We ran r2SCAN on the 193Ir nuclear gamma resonance (NGR) spectrum of IrP₂O₇ [P1̄, #2] and found that its average isomer shift relative to Ir metal is -1.51 mm/s.
When the 193Ir nuclear gamma resonance (NGR) spectrum of Ir₉TiZr₂ [P4/mmm, #123] is calculated with r2SCAN, the average isomer shift relative to Ir metal is 0.65 mm/s.